Simulation summary

| Formula | System | Theory | Remark | Result |
|---|---|---|---|---|
| low-density a-InGaZnO$_4$ model with ρ = 5.24 g·cm⁻³ | O atom (bonded to 2 In and 1 Ga at 1.89 to 2.40 Å), quenched, defect-free, sample ID 1 | r2SCAN | such values missed their lab check; a learned potential made the glass | ¹⁷O quadrupolar coupling constant C_Q -2.93 MHz; asymmetry η$_Q$ of the quadrupole coupling tensor 0.62 |
| SiO$_2$(101) surface in the α-cristobalite phase with a silanol number of 4.9 OH/nm² (single silanols) | etch step (*O)HfF3 + HF(g) + H2O(g) → *OH + HfF4(g) + H2O(g) (HF breaking the last Hf-O back bond, with H2O as the proton's relay; once the site has reacted with 2 HF; Hf in place of the reacting Si atom; the site also has a dative bond to *OH), 1.63 nm² supercell | r2SCAN+rVV10 | not checked against measurements; a lower adsorbed state, with the proton already passed, may exist; the reference surface relaxed to a lower form | simultaneous adsorption energy of both reactant molecules (below zero when bound) -1.48 eV |